Simulation summary

Crystal & System & Method & Remark & Energy of the transition state relative to the gas-phase reactant [eV] \\
\hline
CH$_3$CH$_2$OH* → CH$_2$CH$_2$OH* + H* on acac-precovered Mo(110) (2.3 acac/nm²) & 1.75 nm² cell, acac: acetylacetonate & optB88-vdW//rev-vdW-DF2 & the same calculation in rev-vdW-DF2 missed its lab check on clean surfaces' barriers; the layer has a lower arrangement that the search missed; any barrier to entering the layer is left out & -0.07 \\